| Formula | Symmetry | Method | Formation energy [eV per atom] |
|---|---|---|---|
| rhombohedral Cr3Mo3Ge2 | R32 | DFT-PBEsol | -0.15 |
| cubic Sr2ScBiO6 | Fm-3m | DFT-r2SCAN | -2.66 |